First-principles data

We ran TASK on Ti on Si's site with added H near the interface of Si4O5N2 on Si(001) (3.1 Å into the Si from interface 1) (remark: one site in one model; shallow levels aren't counted) and found that its thermodynamically stable charge state with the Fermi level at the Si valence band maximum is 0.00 e and its q(E$_F$ = E$_C$), Si is -1 e.
We ran HSE06 on an O vacancy near the interface of Hf0.5Zr0.5O2/SiO2 on Si(001) (2.7 Å into the amorphous SiO2 from interface 2, the first interface of SiO2 with Hf0.5Zr0.5O2, at a site bonded to 2 Si) (remark: one site in one model; shallow levels aren't counted) and found that its thermodynamically stable charge state with the Fermi level at the Si valence band maximum is 2 e and its q(E$_F$ = E$_C$), Si is 0.00 e.
We ran r2SCAN on Ge on Si's site near the interface of HfO2/SiO2 on Si(001) (1.2 Å into the amorphous SiO2 from interface 2, the first interface of SiO2 with HfO2, at a site bonded to 4 O) (remark: one site in one model; shallow levels aren't counted; includes a wider rearrangement of the stack) and found that its thermodynamically stable charge state with the Fermi level at the Si valence band maximum is 0.00 e and its q(E$_F$ = E$_C$), Si is -2 e.
We ran r2SCAN on a Si vacancy near the interface of Al2O3 on Si(001) (0.4 Å into the Si from interface 2, the lower (001) face of Si against Al2O3, at a site bonded to 2 O + 2 Si) (remark: one site in one model; shallow levels aren't counted; includes a wider rearrangement of the stack) and found that its thermodynamically stable charge state with the Fermi level at the Si valence band maximum is 0.00 e and its q(E$_F$ = E$_C$), Si is -2 e.